DFT results

- Hf₂Fe₃Co₃Si₄ (P6/mmm): DFT (r2SCAN) maximum atomic magnetic moment μ_max 2.17 Bohr magnetons, μ0M 0.37 T, abs(P(EF)) 7 %, magnetic energy difference ΔE = E_other − EFM (lowest-energy other order) 32 meV per magnetic atom